Simulation summary

V_O near the SiO2/Si0.75Ge0.25(001) interface, Si0.75Ge0.25 strained to Si, 4.2 Å into the amorphous SiO2 from interface 1, at a site bonded to 2 Si by HISS (remark: one site in one model; shallow levels aren't counted) => lowest-energy charge state over the entire Si0.75Ge0.25 bandgap 0.00 e